First-principles data

Formula & Symmetry & Case & Theory & Remark & Result \\
\hline
CoSi & P2$_1$3, #198 & unsupported 0.51-nm-thick nanosheet with (111) faces, made, 8 atomic layers, unlike faces with the top one Co-terminated and cut 0.71 Å above the next Si layer, 300 K, current along [10-1], by projection on atomic spheres & r2SCAN & a lower magnetic state may have been missed; magnetic here, unlike the bulk, perhaps spuriously; functionals differ widely on its moments & fraction of the ballistic conductance carried by layer 7 from the top (Co) 33.0 %; fraction of the ballistic conductance carried by layer 8 from the top (Si) 3.6 % \\
Os & P6$_3$/mmc, #194 & unsupported 1.1-nm-thick nanosheet with (11$\bar{2}$0) faces, made, 8 atomic layers, 300 K, current along [0001], by projection on atomic spheres & r2SCAN & the relaxation wasn't fully converged; magnetic here, unlike the bulk, perhaps spuriously; functionals differ widely on its moments & ballistic conductance projected onto layer 1 from the top, normalized to the total 16.9 %; ballistic conductance projected onto layer 2 from the top, normalized to the total 11.2 %; ballistic conductance projected onto layer 3 from the top, normalized to the total 11.0 %; ballistic conductance projected onto layer 4 from the top, normalized to the total 10.8 % \\
Ru & P6$_3$/mmc, #194 & unsupported 0.94-nm-thick nanosheet with (10$\bar{1}$0) faces, made, 8 atomic layers, both faces Ru-terminated and cut 0.78 Å above the next layer, 300 K, current along [1-210], by projection on atomic spheres & r2SCAN & magnetic here, unlike the bulk, perhaps spuriously; functionals differ widely on its moments & ballistic conductance projected onto layer 1 from the top, normalized to the total 14.0 %; ballistic conductance projected onto layer 2 from the top, normalized to the total 13.2 %; ballistic conductance projected onto layer 3 from the top, normalized to the total 12.3 %; ballistic conductance projected onto layer 4 from the top, normalized to the total 10.5 % \\
TiSi$_2$ & Fddd, #70 & unsupported 1.24-nm-thick nanosheet with (010) faces, made, with a the shortest axis and c the longest, 18 atomic layers, both faces Si-terminated and cut 0.72 Å above the next Ti layer, 300 K, current along [100], by projection on atomic spheres & r2SCAN & - & fraction of the ballistic conductance carried by layer 1 from the top (Si) 2.3 %; fraction of the ballistic conductance carried by layer 2 from the top (Ti) 16.1 %; fraction of the ballistic conductance carried by layer 3 from the top (Si) 1.6 %; fraction of the ballistic conductance carried by layer 4 from the top (Si) 1.3 %; fraction of the ballistic conductance carried by layer 5 from the top (Ti) 12.0 %; fraction of the ballistic conductance carried by layer 6 from the top (Si) 1.2 % \\
W & Im-3m & free-standing 0.46 nm thick (111) film, 5 atomic layers, 300 K, current along [10-1], by projection on atomic spheres & r2SCAN & very sensitive to the Fermi level & ballistic conductance projected onto layer 1 from the top, normalized to the total 26.0 %; ballistic conductance projected onto layer 2 from the top, normalized to the total 15.1 %; ballistic conductance projected onto layer 3 from the top, normalized to the total 17.7 % \\
Mo & Im$\bar{3}$m, #229 & unsupported 0.73-nm-thick nanosheet with (111) faces, made, 8 atomic layers, with 5.8 N atoms/nm² adsorbed in an ordered layer on the top face, 300 K, current along [10-1], by projection on atomic spheres & r2SCAN & - & ballistic conductance projected onto layer 6 from the top, normalized to the total 14.9 %; ballistic conductance projected onto layer 7 from the top, normalized to the total 12.9 %; ballistic conductance projected onto layer 8 from the top, normalized to the total 14.3 % \\
AlNi & Pm$\bar{3}$m, #221 & unsupported 0.72-nm-thick nanosheet with (100) faces, made, 5 atomic layers, both faces Al-terminated, with 6.1 O atoms/nm² adsorbed in an ordered layer on the top face, 300 K, current along [010], by projection on atomic spheres & r2SCAN & - & G$_{ads}$/G$_{total}$ (ballistic, adsorbed O) 4.8 %; fraction of the ballistic conductance carried by layer 1 from the top (Al) 4.3 %; fraction of the ballistic conductance carried by layer 2 from the top (Ni) 38.4 %; fraction of the ballistic conductance carried by layer 3 from the top (Al) 3.5 %; fraction of the ballistic conductance carried by layer 4 from the top (Ni) 41.8 %; fraction of the ballistic conductance carried by layer 5 from the top (Al) 7.1 % \\
CoSi$_2$ & Fm$\bar{3}$m, #225 & unsupported 1.84-nm-thick nanosheet with (111) faces, made, 18 atomic layers, both faces Si-terminated and cut 0.77 Å above the next Co layer, with 8.2 F atoms/nm² adsorbed in an ordered layer on the top face, 300 K, current along [10-1], by projection on atomic spheres & r2SCAN & partly reconstructed from the ideal cut & G$_{ads}$/G$_{total}$ (ballistic, adsorbed F) 0.4 %; fraction of the ballistic conductance carried by layer 1 from the top (Si) 1.5 %; fraction of the ballistic conductance carried by layer 2 from the top (Co) 11.0 %; fraction of the ballistic conductance carried by layer 3 from the top (Si) 1.4 %; fraction of the ballistic conductance carried by layer 4 from the top (Si) 1.4 %; fraction of the ballistic conductance carried by layer 5 from the top (Co) 9.3 % \\
AlIr & Pm$\bar{3}$m, #221 & unsupported 0.64-nm-thick nanosheet with (110) faces, made, 3 atomic layers, with 7.9 O atoms/nm² adsorbed in an ordered layer on the top face, 300 K, current along [001], by projection on atomic spheres & r2SCAN & - & G$_{ads}$/G$_{total}$ (ballistic, adsorbed O) 5.4 %; layer-resolved ballistic conductance fraction (layer 1 from the top, mixed Al–Ir plane) 33.4 %; layer-resolved ballistic conductance fraction (layer 2 from the top, mixed Al–Ir plane) 29.4 %; layer-resolved ballistic conductance fraction (layer 3 from the top, mixed Al–Ir plane) 31.8 % \\
MoP & P$\bar{6}$m2, #187 & unsupported 1.11-nm-thick nanosheet with (0001) faces, made, 7 atomic layers, both faces Mo-terminated, with 5.5 N atoms/nm² adsorbed in an ordered layer on the top face, 300 K, current along [11-20], by projection on atomic spheres & r2SCAN & - & G$_{ads}$/G$_{total}$ (ballistic, adsorbed N) 1.1 %; fraction of the ballistic conductance carried by layer 1 from the top (Mo) 20.7 %; fraction of the ballistic conductance carried by layer 2 from the top (P) 1.5 %; fraction of the ballistic conductance carried by layer 3 from the top (Mo) 21.1 %; fraction of the ballistic conductance carried by layer 4 from the top (P) 1.5 %; fraction of the ballistic conductance carried by layer 5 from the top (Mo) 24.8 % \\
AlCo & Pm$\bar{3}$m, #221 & unsupported 2.99-nm-thick nanosheet with (110) faces, made, 15 atomic layers, 300 K, current along [001], by projection on atomic spheres & PBEsol & - & layer-resolved ballistic conductance fraction (layer 1 from the top, mixed Al–Co plane) 13.3 %; layer-resolved ballistic conductance fraction (layer 2 from the top, mixed Al–Co plane) 7.0 %; layer-resolved ballistic conductance fraction (layer 3 from the top, mixed Al–Co plane) 5.5 %; layer-resolved ballistic conductance fraction (layer 4 from the top, mixed Al–Co plane) 5.0 %; layer-resolved ballistic conductance fraction (layer 5 from the top, mixed Al–Co plane) 5.4 %; layer-resolved ballistic conductance fraction (layer 6 from the top, mixed Al–Co plane) 5.4 % \\
Al$_2$Cu & I4/mcm, #140 & unsupported 2.83-nm-thick nanosheet with (110) faces, made, 27 atomic layers, both faces Al-terminated and cut 0.77 Å above the next Cu layer, 300 K, current along [001], by projection on atomic spheres & r2SCAN & - & fraction of the ballistic conductance carried by layer 7 from the top (Al) 1.7 %; fraction of the ballistic conductance carried by layer 8 from the top (Al) 3.1 %; fraction of the ballistic conductance carried by layer 9 from the top (Al) 1.6 %; fraction of the ballistic conductance carried by layer 10 from the top (Cu) 7.9 %; fraction of the ballistic conductance carried by layer 11 from the top (Al) 1.6 %; fraction of the ballistic conductance carried by layer 12 from the top (Al) 3.2 % \\
Ir & Fm$\bar{3}$m, #225 & unsupported 1.77-nm-thick nanosheet with (110) faces, made, 13 atomic layers, 300 K, current along [1-10], by projection on atomic spheres & r2SCAN & - & ballistic conductance projected onto layer 1 from the top, normalized to the total 10.8 %; ballistic conductance projected onto layer 2 from the top, normalized to the total 9.0 %; ballistic conductance projected onto layer 3 from the top, normalized to the total 6.2 %; ballistic conductance projected onto layer 4 from the top, normalized to the total 7.0 %; ballistic conductance projected onto layer 5 from the top, normalized to the total 6.7 %; ballistic conductance projected onto layer 6 from the top, normalized to the total 6.6 % \\
NiSi & Pnma, #62 & unsupported 0.84-nm-thick nanosheet with (001) faces, made, 12 atomic layers, both faces Si-terminated and cut 0.59 Å above the next Ni layer, with 5.9 Cl atoms/nm² adsorbed in an ordered layer on the top face, 300 K, current along [010], by projection on atomic spheres & r2SCAN & - & fraction of the ballistic conductance carried by layer 6 from the top (Ni) 12.4 %; fraction of the ballistic conductance carried by layer 7 from the top (Ni) 12.2 %; fraction of the ballistic conductance carried by layer 8 from the top (Si) 3.2 %; fraction of the ballistic conductance carried by layer 9 from the top (Si) 2.9 %; fraction of the ballistic conductance carried by layer 10 from the top (Ni) 12.0 %; fraction of the ballistic conductance carried by layer 11 from the top (Ni) 15.0 % \\
Cu & Fm-3m & free-standing 4.95 nm thick (111) film, 24 atomic layers, 300 K, current along [10-1], by projection on atomic spheres & r2SCAN & - & ballistic conductance projected onto layer 1 from the top, normalized to the total 4.3 %; ballistic conductance projected onto layer 2 from the top, normalized to the total 4.0 %; ballistic conductance projected onto layer 3 from the top, normalized to the total 4.2 %; ballistic conductance projected onto layer 4 from the top, normalized to the total 4.1 %; ballistic conductance projected onto layer 5 from the top, normalized to the total 4.2 %; ballistic conductance projected onto layer 6 from the top, normalized to the total 4.2 % \\